According to RPA@r²SCAN, IrPt (R-3m) (remark: doubtful: it includes the strain energy of another functional's geometry) has an energy relative to the I41/amd structure of 23.77 meV/atom.
At the MACE-MPA-0+D3(BJ) (machine-learned potential) level, HfZrO4 (hafnium zirconate) (Cmmm) shows an energy relative to the I41/amd structure of -4.67 meV/atom.
At the HSE06 hybrid DFT level, CeSn (Pm-3m) (remark: doubtful: the cells may be in different spin or electronic states, so their differences needn't come from the stated change) shows an energy relative to the I41/amd structure of -297.5 meV/atom.
At the non-SCC DFTB (tight binding) level, alpha-quartz silicon(IV) oxide (P3221) shows an energy relative to the I41/amd structure of -9.00 meV/atom.
According to PET-OMat-S (machine-learned potential), AuAg (Pm-3m) has an energy relative to the I41/amd structure of 32.09 meV/atom.
According to vdW-DF-C09, MoGa (Pm-3m) (remark: doubtful: it includes the strain energy of another functional's geometry) has an energy relative to the I41/amd structure of 1.17 meV/atom.
According to SCAN, CuCr2S4 (copper thiochromite) (P2/m) (remark: doubtful: it includes the strain energy of another functional's geometry) has an energy relative to the I41/amd structure of 121.7 meV/atom.